Computed values

[DFT (r2SCAN)] KMn2N2 [#139] (remark: the magnetic order is undecided): total magnetic moment per atom = 0.0 μB per atom